First-principles data

Q: What does r²SCAN+rVV10 give for tetragonal ZnGa2SiSb4 in I-4?
A: The density is 5.38 g/cm3, the E_compound − E_competing phases is 28 meV atom⁻¹ and the energy of cohesion is 3.06 eV atom⁻¹.

Task: estimate the r2SCAN result for hexagonal LiBe2NbO4 in P63/mmc.
Answer: ΔEf -2.69 eV atom⁻¹

Q: What does r2SCAN give for tetragonal ScZr2Nb5Cu4 in P4/mmm?
A: The total magnetic moment per atom is 0.00 μB per atom.

Q: What does r2SCAN give for monoclinic BaLuYTiO6 in Pc?
A: The total magnetic moment per atom is 0.00 μB per atom.

Q: What does r²SCAN+rVV10 give for AgGeO(AsO4) in Pna21?
A: The total magnetic moment per atom is 0.00 μB per atom.

Q: What does r2SCAN give for LiTi5C4O2 in P-3m1?
A: The density is 4.60 g/cm3, the E_compound − E_competing phases is 1 meV atom⁻¹, the energy of cohesion is 6.73 eV atom⁻¹ and the total density of states (TDOS) at EF is 0.10 per eV per atom.

Task: estimate the r²SCAN+rVV10 result for BaCu2As4 in I4/mmm.
Answer: highest Γ-point phonon frequency without LO–TO splitting 269 cm-1, lowest optic-mode frequency ω_opt,min 48 cm-1 and vibrational frequency of barium moving in phase with its own copies 54 cm-1

Q: What does Boltzmann equation in r²SCAN give for orthorhombic MgZn2As2 in Ibca?
A: The mean κ_lat at T = 300 K obtained by solving the phonon Boltzmann equation with r2SCAN force constants is 1.58 W m⁻¹ K⁻¹, the κ_lat along the lowest-conductivity axis (T = 300 K, BTE, r²SCAN) is 1.50 W m⁻¹ K⁻¹, the κph anisotropy ratio (max/min, 300 K, r2SCAN-BTE) is 1.14, the mean phonon Γ/ω at 300 K (r2SCAN BTE) is 4.93 % and the off-diagonal share of the lattice thermal conductivity at 300 K from r2SCAN Boltzmann transport is 24.70 %.

Q: What does r2SCAN give for hexagonal Y2AgSi3 in P-6m2?
A: The compression modulus is 94 GPa.

Task: estimate the HSE06 result for orthorhombic LaSb3Te7Se2 in C2221.
Answer: theoretical smallest direct band-gap energy Eg,dir 1.36 eV and theoretical energy gap including spin-orbit interaction 1.04 eV

Task: estimate the r2SCAN result for monoclinic Cr2AlGe3 in C2.
Answer: density 6.60 g/cm3, E_compound − E_competing phases 155 meV atom⁻¹, energy of cohesion 3.63 eV atom⁻¹ and total density of states (TDOS) at EF 0.30 per eV per atom

Task: estimate the r²SCAN+rVV10 result for the (0001) surface of Tl2PbS2 in R-3m.
Answer: ionisation energy 3.82 eV

Task: estimate the r²SCAN, harmonic result for orthorhombic PrNiC2 in Amm2 (element: Ni).
Answer: minimum optical phonon frequency at q = 0 (r2SCAN, imaginary given as negative) 160 cm-1, frequency of the top phonon branch at Γ at the r2SCAN level, ignoring LO-TO splitting 1380 cm-1, lowest phonon frequency at cell-doubling wave vectors from r2SCAN (negative values denote imaginary modes) 64 cm-1, most negative vibrational frequency with the r2SCAN meta-GGA (0 if all frequencies are real) 0 cm-1, highest r2SCAN phonon frequency 1382 cm-1 and average phonon frequency ⟨ω⟩ calculated with r2SCAN 373 cm-1

Q: What does r²SCAN+rVV10 give for NaB7N7(H2PO2) in P-1?
A: The mean atomic volume is 10.1 A^3/atom.

Q: What does linear response in r²SCAN give for rhombohedral Tc7C in R-3 (spin-orbit: if heavy)?
A: The electron-phonon coupling constant λ is 1.51.

Q: What does r²SCANh give for rhombohedral Ag7HgZrTa7O24 in R3?
A: The ΔEf is -2.26 eV atom⁻¹.

Q: What does r²SCAN+rVV10 give for a (010)-oriented surface of monoclinic SrCu2Sn2Te4 in Cm?
A: The surface energy is 0.48 J m-2.

Task: estimate the HSE06 result for Ga2Al4O9 in P-3c1.
Answer: ΔEf -2.74 eV atom⁻¹

Q: What does HSE06 give for Cs2CdSn in Cmcm?
A: The theoretical smallest direct band-gap energy Eg,dir is 0.57 eV.

Task: estimate the r2SCAN result for rhombohedral VFe5AlSi3 in R3m.
Answer: ΔEf -0.34 eV atom⁻¹

Q: What does r²SCAN+U give for monoclinic Ti2Nb4V4O11 in C2/m?
A: The theoretical band gap Eg is 0.63 eV.

Q: What does r²SCAN+rVV10 give for tetragonal CaSn4Te5 in P4/mmm?
A: The ΔEf is -0.60 eV atom⁻¹.

Task: estimate the r2SCAN result for triclinic LaMg5Sb9Se9S11 in P1.
Answer: compression modulus 22 GPa

Task: estimate the a thermal average over PBEsol's bands (fitted to HSE06's) result for rhombohedral SmBi3O6 in R3.
Answer: electron conductivity effective mass (HSE06) 0.896 m₀

Q: What does HSE06 give for monoclinic CaInGaO4 in P21/c?
A: The mean atomic volume is 11.4 A^3/atom.

Q: What does r2SCAN give for TaVW5Re in R3m?
A: The density is 17.78 g/cm3, the E_compound − E_competing phases is 42 meV atom⁻¹ and the total density of states (TDOS) at EF is 0.32 per eV per atom.

Task: estimate the r2SCAN result for Ca6HfO8 in Fm-3m.
Answer: shear modulus G 74 GPa and Young's modulus (Y) 181 GPa

Q: What does PBE0 give for monoclinic CsReO4 (caesium perrhenate) in P21/c?
A: The mean atomic volume is 23.8 A^3/atom.

Task: estimate the HSE06 result for tetragonal YZnPO in P4/nmm.
Answer: total magnetic moment per atom 0.00 μB per atom

Task: estimate the the bands' velocities (r²SCAN, with PBEsol's spin-orbit correction) result for orthorhombic HfTaZnGa4Ge in Pmm2 (spin-orbit: if heavy).
Answer: unscreened free-carrier plasma energy (r2SCAN meta-GGA, any SOC correction included) 3.34 eV

Q: What does r²SCAN+rVV10 give for a (131)-oriented surface of orthorhombic Ba4CuGaN4 in Cmmm?
A: The surface energy is 0.63 J m-2.

Task: estimate the r2SCAN result for a (106)-oriented surface of tetragonal Nb3W in P4/mmm.
Answer: surface energy 2.53 J m-2